CaMgGa (space group P-62m) by r2SCAN -> permittivity at 633 nm (ε1) -7.0, permittivity at 633 nm (ε2) 21